r2SCAN+rVV10 run on one F atom on free-standing monolayer h-BN, 21.8° tilt grain boundary (pentagons and heptagons, B–B bonds), the defect, once relaxed, is different on its two sides, one of which is termed upper (remark: bonds of the sheet break open) finished: zero-point correction to the barrier to pass through the sheet from where it lands (from above) = 0.02 eV
r2SCAN+rVV10 run on one S atom on free-standing monolayer 1H-WS2 with two S vacancies, one in each face and as close as they can be (remark: bonds of the sheet break open; only between two bound sites, not for getting free; assumes that the spin changes freely; leaving the opening costs more; changing places with one of the sheet's atoms may be far easier) finished: zero-point energy correction to the permeation barrier from the adsorption site = 0.00 eV